Computed values

HfTa3Co2 [#42] by DFT (r2SCAN) -> magnitude of CQ(Co) 11.3 MHz, highest nuclear quadrupole resonance frequency of cobalt 2.35 MHz
Zr2ZnGa2 [#43] by DFT (r2SCAN) -> magnitude of CQ(Zn) 5.83 MHz, highest nuclear quadrupole resonance frequency of zinc 1.65 MHz, Ga-site Vzz 7.62 ×10²¹ V/m², EFG asymmetry parameter η at the Ga site 0.61, magnitude of CQ(Ga) 31.5 MHz, highest nuclear quadrupole resonance frequency of gallium 16.7 MHz